First-principles data

We ran r²SCAN+SOC on CoIn2 (space group Cmc21) (at 7.5 GPa) (remark: doubtful: it includes the strain energy of another functional's geometry) and found that its enthalpy relative to the Fddd structure is 113.2 meV/atom.